{"formula": "spinel Sn3N4", "sg": "Fd-3m", "xc": "r2SCAN+rVV10, averaged at 300 K", "mean hole mass [mₑ]": 2.30}